TaNbAsP in Imm2 (-3.6% (010) biaxial strain) was studied in DFT-PBEsol, where its longest distance from P to its first shell of neighbours equals 2.530 Å and its strain normal to the (010) plane equals 3.580 %. SrAl2B2Se7 in R32 was studied in DFT-PBEsol (remark: doubtful), where its hole mass (harmonic mean over directions) equals 4.918 m_e.